With LDA, we obtain for half-Heusler HfIrSb (F$\bar{4}$3m) a CBM effective mass of 0.24 m_0.
Calculations on hexagonal Ba-Ni-Cu compound BaNi$_2$Cu$_3$ (P6/mmm) with PBEsol yield a cell volume per atom of 15.2 Å^3/atom.
Calculations on rhombohedral ordered Hg$_{0.8}$Mg$_{0.2}$S$_{0.8}$Se$_{0.2}$ (R3m) with mBEEF yield a cell volume per atom of 26.2 Å^3/atom.
Calculations on orthorhombic potassium copper sulfide (KCuS) (Cmcm) with r2SCAN+D3(BJ)-ATM yield a CBM effective mass of 0.55 m_0.
With r2SCAN+rVV10, we obtain for rhombohedral sodium iridium selenide (NaIrSe$_2$) (R$\bar{3}$m) a heat of formation of -0.72 eV atom⁻¹.
Calculations on orthorhombic hafnium vanadium iridium oxide (Hf$_2$VIrO$_8$) (Cmm2) with PBEsol yield a lowest Γ-point phonon frequency excluding acoustic modes (imaginary reported as negative) of 75.19 cm-1.
Calculations on monoclinic Na$_2$LaBiSe$_3$S (Pm) with r2SCAN yield a D$_{calc}$ of 5.095 g/cc, an average nearest-neighbor distance of 2.938 angstrom, a lattice parameter along the a axis of 7.326 angstrom, a lattice parameter b of 4.255 angstrom, a unit cell dimension c of 7.345 angstrom and a conventional unit-cell parameter β of 109.3 degrees.
With PET-MAD-S 1.6 (machine-learned potential), we obtain for SnSi6C (P3m1) (at 15 GPa) a lowest Γ-point phonon frequency excluding acoustic modes (imaginary reported as negative) of 44.77 cm-1.
With PBEsol, we obtain for rhombohedral Zr-V-Al compound Zr$_2$VAl$_3$ (R$\bar{3}$m) (-1.2% strain applied along the [0001] axis) (remark: without LO-TO splitting) a highest Γ-point phonon frequency of 466 cm-1.
With LDA, we obtain for monoclinic ordered Si$_{0.5}$Ge$_{0.125}$Sn$_{0.375}$ (P2) (remark: without LO-TO splitting) a highest Γ-point phonon frequency of 429 cm-1.
With BEEF-vdW, we obtain for cubic ruthenium nickel palladium phosphide (Ru$_4$NiPd$_3$P$_4$) (P$\bar{4}$3m) a heat of formation of -0.43 eV atom⁻¹.
Calculations on Hg2Zn2S3Se (R3m) with B1WC yield a calculated bandgap of 1.10 eV.
Calculations on BaAgGa6 (P4/mmm) with PBEsol yield a heat of formation of -0.33 eV atom⁻¹.
With LDA, we obtain for tetragonal cesium sodium tantalum sulfide (CsNa$_2$TaS$_4$) (I$\bar{4}$2m) a heat of formation of -1.36 eV atom⁻¹.
With MS2, we obtain for FeSi2 (P4/mmm) (-2.4% biaxial strain in the (001) plane) a DOS within ~0.2 eV of E$_F$ of 0.350 states/eV per atom, an average v$_F$ of 2.896 10⁵ m/s, a ΔE vs. the undeformed cell of 20.13 meV per atom and an average in-plane stress (σ$_{xx}$ + σ$_{yy}$)/2 (tensile > 0) of -11.41 GPa.
Calculations on hexagonal copper aluminum selenide (CuAlSe$_2$) (P6$_3$/mmc) with r2SCAN (remark: without LO-TO splitting) yield a highest Γ-point phonon frequency of 393 cm-1.
With PET-OMat-S (machine-learned potential), we obtain for tetragonal ordered MgGe$_{0.5}$Si$_{0.5}$N$_2$ (I$\bar{4}$) an elastic constant C$_{44}$ of 143.7 GPa, a Poisson's ratio (Voigt–Reuss–Hill average) of 0.262, a polycrystalline P-wave velocity of 8.546 km/s, a transverse wave speed c$_T$ in a polycrystalline solid of 4.852 km/s and a Debye temperature from elastic wave velocities of 713.0 K.
With PBEsol, we obtain for HfFeIrZn (F-43m) a DOS within ~0.2 eV of E$_F$ of 1.098 states/eV per atom, an average v$_F$ of 2.078 10⁵ m/s, a near-E$_F$ spin polarization of -73.69 % and a maximum atom-resolved spin moment of 0.839 Bohr magnetons.
With HSE06, we obtain for CuAgHgSiTe4 (I-4) a maximum zone-centre phonon frequency ω$_{max}$ of the modelled cell of 359.0 cm-1 and an energy relative to the composition-weighted average of Cu$_2$HgSiTe$_4$ and Ag$_2$HgSiTe$_4$ in their I$\bar{4}$2m forms of 1.838 meV per atom.
Calculations on trigonal ordered Cd$_{0.25}$Zn$_{0.75}$S$_{0.75}$Te$_{0.25}$ (P3m1) with PBEsol yield a cell volume per atom of 22.4 Å^3/atom.
With DD-RSH-CAM, we obtain for monoclinic YScGe$_2$O$_7$ (C2) (-0.8% biaxial strain parallel to (001)) a calculated bandgap of 7.93 eV.
Calculations on tetragonal ordered LaOBr$_{0.5}$I$_{0.5}$ (P4mm) with SevenNet-l3i5+D3(BJ) (machine-learned potential) yield a cell volume per atom of 23.7 Å^3/atom.
Calculations on monoclinic ordered Sr$_{0.5}$Ca$_{1.5}$SnO$_4$ (Pm) with MACE-MPA-0 (machine-learned potential) yield a lowest Γ-point phonon frequency excluding acoustic modes (imaginary reported as negative) of 94.06 cm-1.
With r2SCAN, we obtain for Mg6IrRh2Cu3 (C2/m) (at 12 GPa) a DOS within ~0.4 eV of E$_F$ of 0.297 states/eV per atom.